Simulation summary

According to r2SCAN, the ZnBi2O4 (001) surface [P4/ncc] has a specific surface energy of 0.40 J/m^2.
At the HSE06 level, K2Ba2ZrTiTa2O12 [R-3m] shows a computed energy band gap of 3.60 eV.
According to r2SCAN, Ir2RaP2 [P3221] has an E_f of -0.84 eV/atom.
According to r2SCAN+rVV10, Cd3I5 [C2/m] has a modulus of rigidity of 9 GPa and a modulus of elasticity in tension of 22 GPa.
At the r2SCAN level, Ga4AuNi [P4/mmm] shows an E_f of -0.29 eV/atom.
According to r2SCAN, NiCo2Si [F-43m] has a net spin moment of 0.89 μB per atom.
At the r2SCAN+D4 level, the (201) surface of SbSeBr [P21/m] shows a specific surface energy of 0.18 J/m^2.
At the r2SCAN level, the (116) surface of MgAl2O4 [I41/amd] shows a specific surface energy of 1.91 J/m^2. Measurements on MgAl2O4 (spinel, Fd-3m) find a mean surface energy of 1.8 J/m² (surface enthalpy, average over faces, derived indirectly, oxide melt solution calorimetry).
At the r2SCAN level, the AlGaNi2 (211) surface [Fm-3m] (no spin) shows a specific surface energy of 1.85 J/m^2.
At the HSE06 level, HfTh2O6 [Immm] shows a computed energy band gap of 5.60 eV.
At the PBEsol level, the Pb3Zr5O (11-22) surface [P63/mcm] shows an E_vac − E_F of 3.81 eV.
According to r2SCAN, AlBaSi [P63/mmc] has a surface energy for the energetically favored orientation and termination of 0.65 J/m^2.
At the r2SCAN level, anatase TiO2 [I41/amd] shows a computed energy band gap of 2.53 eV. In experiments on it, the band gap is 3.2 eV (anatase).
At the r2SCAN level, Ag5Ga [P-62m] shows a net spin moment of 0.00 μB per atom.
According to r2SCAN, AlCo5Zr2B2 [P4/mbm] has an E_f of -0.50 eV/atom.
At the r2SCAN level, Be2Ir6Sr2NaB4 [Fddd] shows a modulus of rigidity of 53 GPa and a modulus of elasticity in tension of 141 GPa.
According to r2SCAN, Ni3Mn2Sb4 [P42/m] has a net spin moment of 0.00 μB per atom.
According to r2SCAN, Hf2N2Po [P-4m2] has a ρ of 9.90 g/cm3 and a cohesive energy E_c of 6.37 eV/atom.
According to r2SCAN+rVV10, SnMgNaKSe4 [C2/c] has a ρ of 3.79 g/cm3, a signed distance to the hull of all other phases (positive above) of 53 meV atom⁻¹ and a cohesive energy E_c of 3.35 eV/atom.
At the r2SCAN level, Ni2Nb3Si [Cmcm] shows an E_f of -0.35 eV/atom.
At the BEEF-vdW, on RPBE's structures level, the InHg2Au2Pd9Sb2 (010) surface [Cmmm] shows a ΔE_ads of O* (DFT, BEEF-vdW) of 2.54 eV, an E_ads of OOH (BEEF-vdW) of 3.97 eV and a ΔΔE_ads(O − OOH) from DFT with BEEF-vdW of -1.42 eV.
According to r2SCAN, ScAuZn2O4 [P-3m1] (elements: metals) has a lowest antisite pair formation energy of 1.10 eV.
At the r2SCAN level, the Zr6O2N (10-11) surface [P-31m] shows a specific surface energy of 1.96 J/m^2.
At the HSE06 level, HfBa2Se2S2 [I4/mmm] shows a computed minimum direct energy gap of 1.37 eV and a computed band gap including spin-orbit coupling of 1.24 eV.
At the r2SCAN level, the AlCu (011) surface [Pmma] shows a specific surface energy of 1.13 J/m^2.
At the a learned potential, on slabs that it relaxed and DFT didn't level, PrC12Br2 [Immm] shows a mean surface energy γ of the equilibrium morphology (slabs relaxed by ML force field, not by DFT) of 0.33 J/m^2, a surface area share of the dominant form in the equilibrium morphology (slabs relaxed by ML potential, not DFT) of 85 %, a flatness of the Wulff construction from slabs optimized with a machine-learned interatomic potential and not with DFT of 17.16, an equilibrium morphology elongation (slabs optimised with an ML potential, not with DFT) of 1.01 and a sphericity Ψ of the Wulff construction from slabs optimized with a machine-learned interatomic potential and not with DFT of 0.33.
At the r2SCAN+rVV10 level, the Be2SiC2 (101) surface [P42/nmc] shows a specific surface energy of 2.13 J/m^2.
According to r2SCAN, AcHfN2 [R-3m] has an E_f of -1.56 eV/atom.
According to r2SCAN, the SnPbPd (311) surface [Cmce] has a specific surface energy of 0.52 J/m^2.
According to r2SCAN, FeNi2Te [I4/mmm] (remark: the magnetic order is undecided) has a net spin moment of 0.00 μB per atom.
According to r2SCAN, H_i in WTaZr2C4 [R-3m] has a H binding energy (one added atom) of -1.44 eV, a relaxation volume Ω_rel of an interstitial hydrogen atom of 5.2 Å3 and a change in total magnetic moment of the cell on adding one H atom of 0.00 μ_B.
According to r2SCAN with spin-orbit coupling, Zr2N2Po [P21/m] (temperature: 300, doping: 20) has a conductivity effective mass at an electron concentration of 10²⁰ cm⁻³ and 300 K of 0.59 m_e, an n-type PF_max (300 K, τ = 10 fs) of 14.9 μW/(cm K²), a peak thermoelectric power factor (PF) for electrons along the most favorable axis at room temperature with a constant relaxation time of 10 fs of 24.7 μW/(cm K²), a p-type conductivity mass at room temperature and a doping level of 10²⁰ cm⁻³ of 0.33 m_e, a peak thermoelectric power factor (PF) for holes at room temperature with a constant relaxation time of 10 fs of 4.2 μW/(cm K²) and a best-axis power factor S²σ at optimal hole doping at room temperature for a relaxation time of 10 fs of 7.0 μW/(cm K²).